Computed values

Si:ZrO2 in the antipolar Pbca phase, 6.25 cation% Si, epitaxially strained to the (001) plane of the polar phase at +1% biaxial strain, in its own lowest-energy orientation, single Zr30Si2O64 SQS | DFT (LDA) (remark: not checked against measurements) | ΔE relative to the m-phase film 61.2 meV per formula unit
Pca2₁ Hf0.5Zr0.5O2 with 6.25% Si on the cation sites, epitaxially strained to the (001) plane of the polar phase at 0% biaxial strain, in its own lowest-energy orientation, single Hf15Zr15Si2O64 SQS | r2SCAN+rVV10 (remark: not checked against measurements; the monoclinic phase is strongly distorted) | ΔE relative to the m-phase film 20.6 meV per formula unit